We ran DFT-r2SCAN on HfCoCuIn [F-43m] and found that its plasma frequency is 2.26 eV, its rms Fermi velocity is 3.23 ×10⁵ m/s and its resistivity times mean free path is 33.5 ×10⁻¹⁶ Ω m².